benzene adsorbed on amorphous SiO2 with 4.1 OH per nm², intact molecule, surface coverage 0.69 nm^-2 by HSE06-D3//r²SCAN+rVV10 (remark: the same calculation in r2SCAN+rVV10 missed its lab check; one small patch, and a learned potential made the glass; the surface is metastable, as it has a lower form) => binding energy to the surface (negative if bound) -0.78 eV
adsorbed N$_{2}$H$_{4}$ on bare Rh(111), intact molecule, surface coverage 1.01 nm^-2 by RPBE (remark: the same calculation in r2SCAN+rVV10 missed its lab check) => binding energy to the surface (negative if bound) -0.66 eV
trifluoroacetylacetone (enol) adsorbed on fluorinated monoclinic HfO2(-111), with 18.3 F per nm², intact molecule, surface coverage 0.76 nm^-2 by r²SCAN+rVV10 (remark: not checked against measurements; the surface is metastable, as it has a lower form; a bond of the surface opens) => binding energy to the surface (negative if bound) -1.31 eV
Al(N,N'-dimethylacetamidinate)(CH$_{3}$)$_{2}$ fragment on Al/Ni-terminated NiAl(110), Me-amd: N,N'-dimethylacetamidinate by RPBE//rev-vdW-DF2 (remark: the same calculation in rev-vdW-DF2 missed its lab check) => ΔE$_{ads}$ (negative for stable adsorption) 0.41 eV, formation energy (reference phases: Al(s), CH$_{4}$(g), NH$_{3}$(g), H$_{2}$(g)) 6.05 eV
CH$_{2}$ adsorbed on Ru(0001)-(2×2)-O with 0.25 ML O in hcp hollows, intact molecule, surface coverage 0.99 nm^-2 by RPBE (remark: not checked against measurements) => binding energy to the surface (negative if bound) -3.76 eV
C$_{2}$H$_{2}$ adsorbate on a hydroxylated α-Al$_{2}$O$_{3}$(0001) surface with a bridging OH coverage of 15.3 per nm², intact molecule, surface coverage 0.73 nm^-2 by rev-vdW-DF2//r²SCAN+rVV10 (remark: not checked against measurements) => binding energy to the surface (negative if bound) -0.32 eV
SiHF$_{3}$ on the mixed silicon/titanium-terminated Ti$_{5}$Si$_{3}$ (0001) surface by optB88-vdW//rev-vdW-DF2 (remark: the same calculation in rev-vdW-DF2 missed its lab check; the program warned about an electronic state) => ΔE$_{ads}$ (negative for stable adsorption) -1.85 eV, formation energy taking HF(g), SiH$_{4}$(g) and H$_{2}$(g) as reference states -5.92 eV
aniline adsorbed on bare Ni(111), coverage 1.20 per nm², intact by r²SCAN+rVV10 (remark: this method missed its lab check) => binding energy to the surface (negative if bound) -2.21 eV
NO adsorbate on Si(111) with a complete Si–H termination layer, intact molecule, surface coverage 0.87 nm^-2 by r²SCAN+rVV10 (remark: not checked against measurements; at best metastable, as a reacted form is lower in r2SCAN+rVV10) => binding energy to the surface (negative if bound) -0.09 eV
NH3 adsorbed on Co/Si-terminated CoSi2(110) by RPBE//rev-vdW-DF2 (remark: the same calculation in rev-vdW-DF2 missed its lab check) => ΔE$_{ads}$ (negative for stable adsorption) -0.65 eV
PF3 adsorbed on Al/Ir-terminated IrAl(110) by optB88-vdW//rev-vdW-DF2 (remark: the same calculation in rev-vdW-DF2 missed its lab check) => ΔE$_{ads}$ (negative for stable adsorption) -1.92 eV, formation energy taking HF(g), PH$_{3}$(g) and H$_{2}$(g) as reference states -3.46 eV
HCl on rutile TiO$_{2}$(110) with a chlorinated surface of 2.6 terminal and 2.6 bridging Cl per nm², intact molecule, surface coverage 0.87 nm^-2 by ωB97M-V//r²SCAN+rVV10 (remark: not checked against measurements; depends on the slab's thickness) => binding energy to the surface (negative if bound) -0.56 eV
MoO$_{2}$Cl$_{2}$ adsorbate on a tetragonal MoSi$_{2}$(112) slab with Si termination and a pre-existing O adlayer of 7.3 atoms nm⁻², periodic surface cell of 1.24 square nanometres by r²SCAN+rVV10//rev-vdW-DF2 (remark: the same calculation in rev-vdW-DF2 missed its lab check on clean surfaces; the surface itself rearranges; an adsorbed state may be short-lived; it may split as it lands; the layer has a lower arrangement that the search missed; may include a further rebuilding of the surface) => ΔE$_{ads}$ (negative for stable adsorption) -4.03 eV
CF4 adsorbed on bare Cu2O(111), coverage 0.81 per nm², intact by r²SCAN+rVV10 (remark: not checked against measurements; the surface is metastable, as it has a lower form) => binding energy to the surface (negative if bound) -0.28 eV
CH3N(CH3)CHO adsorbed on Cu(111) by r²SCAN+rVV10//rev-vdW-DF2 (remark: the same calculation in rev-vdW-DF2 missed its lab check) => ΔE$_{ads}$ (negative for stable adsorption) -0.88 eV, formation energy relative to CH$_{4}$(g), NH$_{3}$(g), H$_{2}$O(g) and H$_{2}$(g) 3.09 eV
ZrCp(NMe2)3 adsorbed on amorphous Si3N4 with 4.3 NH2 and 4.3 NH per nm², intact molecule, surface coverage 0.86 nm^-2 by RPBE-D3//r²SCAN+rVV10 (remark: not checked against measurements; partly dissociated, with a bond stretched by over 18%; one small patch, and a learned potential made the glass; the surface is metastable, as it has a lower form; a bond of the surface opens) => binding energy to the surface (negative if bound) -1.67 eV
SiF$_{3}$N(CH$_{3}$)$_{2}$ on the mixed nickel/silicon-terminated NiSi (111) surface by rev-vdW-DF2 (remark: this method missed its lab check) => ΔE$_{ads}$ (negative for stable adsorption) -0.67 eV, formation energy, gas references CH$_{4}$, NH$_{3}$, SiH$_{4}$, HF and H$_{2}$ -3.24 eV
CH4 adsorbed on hydroxylated β-Ga2O3(010), with 5.8 terminal OH and 5.8 bridging OH per nm², coverage 0.73 per nm², intact by HSE06-D3//r²SCAN+rVV10 (remark: not checked against measurements) => binding energy to the surface (negative if bound) -0.24 eV
acetic acid adsorbed on TiN(111), with a full layer of O in the places of the next N, and H on one O in three, intact molecule, surface coverage 1.08 nm^-2 by r²SCAN+rVV10 (remark: not checked against measurements; an idealized termination) => binding energy to the surface (negative if bound) -0.97 eV
GaMe3 adsorbed on amorphous InGaZnO4 with 6.9 OH per nm², intact molecule, surface coverage 0.86 nm^-2 by HSE06-D3//r²SCAN+rVV10 (remark: not checked against measurements; one small patch, and a learned potential made the glass; the surface is metastable, as it has a lower form; at best metastable, as a reacted form is lower in r2SCAN+rVV10) => binding energy to the surface (negative if bound) -1.32 eV
O$_{2}$ adsorbed on monolayer MoS$_{2}$ (freestanding), intact molecule, surface coverage 0.72 nm^-2 by ωB97M-V//r²SCAN+rVV10 (remark: not checked against measurements) => binding energy to the surface (negative if bound) -0.11 eV
AlHF$_{2}$(ads) on Mo(110) by RPBE//rev-vdW-DF2 (remark: the same calculation in rev-vdW-DF2 missed its lab check; a bond is so stretched that an adsorbate may be little more than its pieces) => ΔE$_{ads}$ (negative for stable adsorption) -1.88 eV, formation energy relative to Al(s), HF(g) and H$_{2}$(g) -3.96 eV
SiH$_{3}$F adsorbed on Ni-terminated δ-Ni$_{2}$Si(100) (axes b < a < c) by rev-vdW-DF2 (remark: this method missed its lab check) => ΔE$_{ads}$ (negative for stable adsorption) -1.80 eV, formation energy taking HF(g), SiH$_{4}$(g) and H$_{2}$(g) as reference states -2.90 eV
Ir(EtCp)(chd) adsorbed on Ir(211), chd: 1,3-cyclohexadiene by optB88-vdW//rev-vdW-DF2 (remark: the same calculation in rev-vdW-DF2 missed its lab check) => ΔE$_{ads}$ (negative for stable adsorption) -4.84 eV, formation energy relative to Ir(s), CH$_{4}$(g) and H$_{2}$(g) 9.36 eV
Zr(NEtMe)4 adsorbed on bare AlN(10-10), intact molecule, surface coverage 0.59 nm^-2 by ωB97M-V//r²SCAN+rVV10 (remark: not checked against measurements; partly dissociated, with a bond stretched by over 18%) => binding energy to the surface (negative if bound) -6.27 eV
CoCp2 adsorbed on hydroxylated monoclinic ZrO2(-111), with 4.5 bridging OH per nm², intact molecule, surface coverage 0.75 nm^-2 by rev-vdW-DF2//r²SCAN+rVV10 (remark: not checked against measurements) => binding energy to the surface (negative if bound) -0.78 eV
MeCHO adsorbed on bare θ-TaN(0001), ending in Ta, intact molecule, surface coverage 1.12 nm^-2 by r²SCAN+rVV10 (remark: this method missed its lab check; the surface is metastable, as it has a lower form) => binding energy to the surface (negative if bound) -3.37 eV
AlI3 adsorbed on Al/Rh-terminated RhAl(110) by rev-vdW-DF2 (remark: this method missed its lab check; some starts fell apart, so it may be short-lived) => ΔE$_{ads}$ (negative for stable adsorption) -3.07 eV, formation energy relative to Al(s), HI(g) and H$_{2}$(g) -5.78 eV
Al(CH$_{3}$)$_{2}$F* on RuAl(100) (Al-terminated) with 13.0 F per nm² pre-adsorbed, periodic surface cell of 1.07 square nanometres by RPBE//rev-vdW-DF2 (remark: the same calculation in rev-vdW-DF2 missed its lab check on clean surfaces; the layer rearranges into a higher form than its reference, and a lower one may exist; an adsorbed state may be short-lived) => ΔE$_{ads}$ (negative for stable adsorption) 2.29 eV, shift in adsorption energy vs. the clean surface (positive if weaker) 3.39 eV
SiCl$_{4}$ adsorption on clean Ia-3 Y$_{2}$O$_{3}$(111), intact molecule, surface coverage 0.52 nm^-2 by rev-vdW-DF2//r²SCAN+rVV10 (remark: not checked against measurements; at best metastable, as a reacted form is lower in r2SCAN+rVV10) => binding energy to the surface (negative if bound) -0.64 eV
AlMe3 adsorbed on bare rutile SnO2(110), coverage 0.78 per nm², intact by r²SCAN+rVV10 (remark: not checked against measurements; the gap nearly closes, so it's sensitive to the cell and method; depends on the slab's thickness; counts from the monomer, though the vapour can be largely dimers; at best metastable, as a reacted form is lower in r2SCAN+rVV10) => binding energy to the surface (negative if bound) -1.86 eV
O$_{2}$ adsorbed on an aluminum-terminated γ-TiAl(110) slab by RPBE//rev-vdW-DF2 (remark: the same calculation in rev-vdW-DF2 missed its lab check; a stray imaginary mode, so a lower structure may lie near; some starts fell apart, so it may be short-lived) => ΔE$_{ads}$ (negative for stable adsorption) -1.49 eV, formation energy ΔE$_{f}$ with respect to gaseous H$_{2}$O and H$_{2}$ 3.23 eV